Relaxed structures from a DFT study of F on O's site next to N on O's site in HfZrO4 (Pc); polar orthorhombic phase, Hf and Zr in alternate (001) planes, on the O site with 1 Hf and 2 Zr at a mean 2.11 Å and the O site with 2 Hf and 2 Zr at a mean 2.19 Å

They can include metastable forms, forms that only their symmetry keeps from distorting, and reference structures, such as a clean host or a free molecule. Many lattices were held, and may come from another functional. Learned potentials proposed many of the starting structures, and made any amorphous part.

A supercell with the defect (1 F, 24 Hf, 1 N, 94 O and 24 Zr atoms, charge -1, net moment 1 μB), relaxed in HSE06:
144
Lattice="-5.2731 -10.1022 5.0861 -5.25 5.0511 -10.1482 5.2808 -5.0511 -10.1641" pbc="T T T"
Zr -0.085 -1.131 -17.811
O -1.394 -4.865 -16.485
O -1.364 0.207 -16.502
O -0.692 -2.19 -15.943
Hf -2.451 -6.228 -15.224
Hf 0.189 -3.868 -15.234
Hf -2.408 -1.173 -15.236
O -3.826 -5.206 -13.976
O -1.186 -4.884 -13.966
O -3.796 -0.173 -13.968
O -1.172 0.176 -13.963
F -4.586 -7.838 -13.433
O -1.957 -7.253 -13.443
O -4.548 -2.864 -13.418
O 0.715 -2.876 -13.434
O -1.912 -2.183 -13.43
Zr -2.717 -8.993 -12.661
Zr -0.161 -6.249 -12.694
Zr -2.785 -3.872 -12.686
Zr 2.476 -3.878 -12.701
Zr -0.142 -1.189 -12.684
Zr -2.772 1.192 -12.673
Zr -5.563 -6.105 -12.575
O -4.014 -10.295 -11.356
O -1.385 -9.95 -11.394
O -4.005 -5.201 -11.372
O 1.225 -5.246 -11.427
O -1.398 -4.874 -11.412
O 3.868 -4.883 -11.438
O -4.028 -0.159 -11.407
O -1.398 0.176 -11.412
O -3.376 -7.895 -10.898
O -0.732 -7.267 -10.889
O 1.906 -2.866 -10.901
O -3.34 -2.827 -10.876
O -0.71 -2.2 -10.874
O -3.346 2.208 -10.86
O -5.994 -7.229 -10.843
O -5.938 -2.132 -10.817
Hf -2.463 -6.226 -10.156
Hf 2.818 -6.236 -10.158
Hf 0.18 -3.888 -10.159
Hf -2.443 -11.297 -10.127
Hf -5.065 -8.921 -10.126
Hf 0.194 -8.932 -10.142
Hf -5.052 -3.849 -10.106
Hf -2.441 -1.169 -10.144
Hf -5.07 1.188 -10.136
O -3.814 -10.277 -8.866
O -1.179 -9.937 -8.882
O -3.814 -5.227 -8.862
O 1.426 -5.245 -8.906
O -1.196 -4.879 -8.89
O 4.042 -4.855 -8.924
O -3.824 -0.185 -8.884
O -6.453 0.191 -8.873
O -1.19 0.176 -8.891
O -6.446 -4.873 -8.826
O 0.714 -7.919 -8.355
O -1.921 -7.242 -8.358
O 3.356 -7.222 -8.372
O 0.694 -2.893 -8.358
O -1.926 -12.291 -8.336
O -4.549 -7.917 -8.339
O -7.194 -7.234 -8.34
O -4.545 -2.864 -8.302
O -7.188 -2.175 -8.334
O -1.922 -2.182 -8.345
O -4.549 2.168 -8.331
Zr -0.141 -11.302 -7.593
Zr -2.771 -8.921 -7.591
Zr 2.495 -8.902 -7.617
Zr -5.425 -6.248 -7.566
Zr -0.154 -6.238 -7.611
Zr -8.035 -3.872 -7.598
Zr -2.777 -3.871 -7.588
Zr 2.479 -3.872 -7.635
Zr -5.422 -1.176 -7.596
Zr -0.143 -1.194 -7.617
Zr -2.783 1.179 -7.605
O -9.312 -5.243 -6.38
O -4.041 -10.284 -6.331
O 1.229 -10.275 -6.345
O -1.4 -9.931 -6.333
O -4.041 -5.233 -6.313
O 1.236 -5.24 -6.344
O -6.689 -4.861 -6.283
O -1.401 -4.878 -6.326
O -4.042 -0.187 -6.328
O -1.4 0.173 -6.34
O -0.712 -12.305 -5.798
O -3.34 -7.911 -5.787
O 1.919 -7.894 -5.807
O -5.975 -7.261 -5.785
O -0.714 -7.254 -5.801
O -3.347 -2.862 -5.773
O -8.646 -2.844 -5.794
O 1.909 -2.842 -5.824
O -5.988 -2.197 -5.784
O -0.718 -2.202 -5.793
O -3.341 2.176 -5.776
Hf 0.181 -14.069 -5.137
Hf -2.442 -11.308 -5.077
Hf -5.08 -8.934 -5.067
Hf 0.194 -8.931 -5.07
Hf -5.085 -3.878 -5.058
Hf 0.201 -3.882 -5.081
Hf -2.451 -1.175 -5.077
Hf -7.754 -6.197 -5.003
Hf -2.434 -6.241 -5.044
O -3.852 -10.329 -3.813
O -1.251 -9.852 -3.822
N -9.118 -5.151 -3.785
O -3.81 -5.233 -3.797
O -6.408 -4.902 -3.771
O -1.181 -4.867 -3.808
O -3.836 -0.188 -3.813
O -1.201 0.175 -3.822
O -1.926 -12.345 -3.346
O -4.547 -7.945 -3.272
O -4.573 -2.876 -3.259
O 0.705 -2.874 -3.284
O -1.94 -2.179 -3.273
O -7.178 -7.246 -3.236
O -1.923 -7.216 -3.241
Zr -0.162 -1.201 -2.563
Zr -2.79 -8.961 -2.524
Zr -5.39 -6.271 -2.51
Zr -0.155 -6.237 -2.516
Zr -2.786 -3.87 -2.529
O -4.038 -10.277 -1.255
O -1.418 -4.848 -1.252
O -4.047 -5.227 -1.246
O -1.365 -9.75 -1.134
O -3.372 -7.881 -0.712
O -5.992 -7.259 -0.698
O -3.366 -2.856 -0.715
O -0.725 -2.193 -0.73
Hf -2.447 -11.266 0.003
Hf -5.079 -8.926 0.014
Hf -2.449 -6.224 0.01
O -3.836 -10.276 1.255
O -3.826 -5.223 1.272
O -4.569 -7.931 1.813
